First-principles data

According to MACE-MPA-0 (machine-learned potential), MgCd2Zn3O6 (P3m1) (+2% biaxial strain in the (0001) plane, other dimensions held) has an E_strain of 7.641 meV atom⁻¹ and a mean in-plane stress σ∥ (positive = tensile) of 4.261 GPa. According to vdW-DF, AgO2 (Cmcm) has a V/N of 13.1 A^3/atom. At the HSE06 level, Sc2O3 (scandia) (C2/m) shows a theoretical energy gap of 5.58 eV. Experimentally, Sc2O3 (cubic, Ia-3) has a band gap of 6.0 eV. At the PBE level, ZrGeO4 (zirconium germanate) (P-4m2) (at 12 GPa) shows a me* of 0.28 mₑ. At the PBE+U level, rhombohedral BFO (+1.5% biaxial strain in the (0001) plane, other dimensions held) shows a magnetic moment of 0.00 μB per atom. Experiment gives BiFeO3 (perovskite) a saturation moment per atom of 0.01 μB (in a saturating field, 5 K, weak ferromagnetism of canted antiferromagnet, epitaxial film, SQUID magnetometry). According to PBE, FeB-type titanium monosilicide (Pnma) has a longest Si–X distance (X = first-shell neighbor) of 2.769 Å. At the PBEsol level, Ba2ZrTiO6 (Amm2) shows a V/N of 13.9 A^3/atom. According to PBEsol, Hf4Ni7Ge6 (Im-3m) (+3% biaxial strain in the (001) plane) has a near-Fermi-level density of states (DOS, window half-width ≈ 0.4 eV) of 0.718 states/eV per atom, an E_strain of 17.96 meV atom⁻¹ and a mean in-plane stress σ∥ (positive = tensile) of 6.716 GPa. According to r2SCAN, ordered Hf0.5Ti0.5N (C2/m) has a V/N of 10.6 A^3/atom. At the r2SCAN level, ZnIn5 (R32) (+1% biaxial strain in the (0001) plane, other dimensions held) (remark: doubtful) shows an E_strain of 1.132 meV atom⁻¹. According to PBE, Cd3SSe2 (P3m1) (remark: without LO-TO splitting) has a top zone-centre optical mode of 256 cm⁻¹. At the HSE06@PBE level, ordered Ge0.25Si0.75O2 (C2/m) shows a theoretical energy gap of 5.92 eV. According to r2SCAN, AuB3O6 (C2) (on the lattice of LaB3O6) has a near-Fermi-level density of states (DOS, window half-width ≈ 0.2 eV) of 0.384 states/eV per atom. At the PBEsol level, ZrTiN2 (P4/mmm) (-1% biaxial strain in the (110) plane) shows a strain perpendicular to the (110) plane of 0.367 %. According to SevenNet-0 (machine-learned potential), VRu2TaO8 (Cmm2) (remark: without LO-TO splitting) has a top zone-centre optical mode of 660 cm⁻¹. According to rev-vdW-DF2, Ge4S2SeTe (Pm) (+1% biaxial strain in the (001) plane) has a unit cell dimension a of 4.513 Å, a unit-cell parameter b of 3.904 Å, a lattice constant c of 10.83 Å, a volumetric mass density of 4.883 g/cm^3, an average distance from each atom to its closest neighbor of 2.533 Å and a shortest bond length from Ge to its first coordination sphere of 2.433 Å.